First-principles data

formula & space group & theory & cell volume per atom [A^3/atom] \\
\hline
tetragonal Cr4Ga & I4/m & GGA-PBEsol & 11.6 \\